tetragonal FeF2(110)/SiO2(100) [P41212] junction; r2SCAN+rVV10 with HSE06 band edges; barrier height for holes going from FeF2 to SiO2: 3.22 eV; barrier height for electrons going from SiO2 to FeF2: -0.630 eV
cubic BaO(100)/cubic K2Se(111) junction; r2SCAN+rVV10 with HSE06 band edges; barrier height for holes going from BaO to K2Se: -0.0371 eV; barrier height for electrons going from K2Se to BaO: 0.229 eV
cubic SrSe(100)/zinc-blende ZnTe(110) junction; r2SCAN+rVV10 with HSE06 band edges; barrier height for holes going from SrSe to ZnTe: -0.520 eV; barrier height for electrons going from ZnTe to SrSe: 0.386 eV
rhombohedral AlF3(10-11)/rhombohedral ZnSnF6(01-12) junction; r2SCAN+rVV10 with HSE06 band edges; barrier height for holes going from AlF3 to ZnSnF6: -0.519 eV; barrier height for electrons going from ZnSnF6 to AlF3: 3.90 eV
tetragonal InGaSb2(001) [zincblende (100)]/orthorhombic Te2SO7(010) junction; r2SCAN+rVV10 with HSE06 band edges; barrier height for holes going from InGaSb2 to Te2SO7: 4.69 eV; barrier height for electrons going from Te2SO7 to InGaSb2: -0.0278 eV
tetragonal CdSnP2(110)/orthorhombic BiInO3(100) junction; r2SCAN+rVV10 with HSE06 band edges; barrier height for holes going from CdSnP2 to BiInO3: 1.42 eV; barrier height for electrons going from BiInO3 to CdSnP2: -1.22 eV
trigonal GaPO4(10-12)/tetragonal Ca4Sb2O(001) junction; r2SCAN+rVV10 with HSE06 band edges; barrier height for holes going from GaPO4 to Ca4Sb2O: -4.02 eV; barrier height for electrons going from Ca4Sb2O to GaPO4: 1.33 eV
Pm-3m BaSnO3(110) on I-42d CuInSe2(110); r2SCAN+rVV10 with HSE06 band edges; barrier height for holes going from BaSnO3 to CuInSe2: -2.50 eV; barrier height for electrons going from CuInSe2 to BaSnO3: -0.662 eV